compound; space group; case; functional; mean distance to the nearest neighbour [Å]; distance between the film's outermost nuclei [Å]; shortest distance between two atoms [Å]
orthorhombic BaCaCdSb₂ (barium calcium cadmium antimonide); Cmc2₁; (100) face, 4.7 Å thick; hybrid DFT (HSE06); 2.996; 2.690; 2.871
hexagonal FeNi₂ intermetallic; P6̄2m; (101̄0) face, 11.7 Å thick; DFT (PBEsol); 2.362; 9.875; 2.334
tetragonal BaAg₄Sb₂ (barium silver antimonide); P4₂/mnm; (001) face, 11.2 Å thick; DFT (r2SCAN); 2.871; 9.676; 2.739
triclinic CsInBr₃ (cesium indium bromide); P1̄; (010) face, 15.0 Å thick; hybrid DFT (HSE06); 2.794; 13.04; 2.553
MgNi2Sb; Fm-3m; (110) surface, 6.5 Å film; DFT (r2SCAN); 2.570; 4.770; 2.468
LuPO4; I41/a; (001) surface, 5.5 Å film; hybrid DFT (HSE06); 1.658; 4.450; 1.529
monoclinic Y₂FeC₂ (yttrium iron carbide); C2/m; (001) face, 11.3 Å thick; DFT (r2SCAN); 2.043; 9.894; 1.771
Ti6Al2O; P-3m1; (0001) surface, 13.9 Å film; DFT (r2SCAN); 2.254; 11.87; 2.074
tetragonal Ti₂RuNi₂Al₅ intermetallic; P4/mmm; (101) face, 8.6 Å thick; DFT (r2SCAN); 2.531; 8.089; 2.369
monoclinic RhCuSe₄ (rhodium copper selenide); P2/m; (100) face, 9.6 Å thick; DFT (r2SCAN); 2.417; 7.783; 2.381
tetragonal Sr₂Cu₆As₅ (strontium copper arsenide); I4/mmm; (101) face, 8.2 Å thick; DFT (r2SCAN); 2.501; 8.338; 2.351
monoclinic SrMg₃SnN₄ (strontium magnesium tin nitride); Cm; (010) face, 6.9 Å thick; DFT (r2SCAN); 2.072; 5.363; 1.968